DFT results

Crystal; System; Theory; Remark; Stable charge state across the a-HfO2 band gap [e]
Al-site Hf near the a-HfO2/a-Al2O3 interface; 5.1 Å deep in the a-Al2O3 layer measured from interface 1, bonded to 5 O; HISS; "one site in one model; shallow levels aren't counted"; 1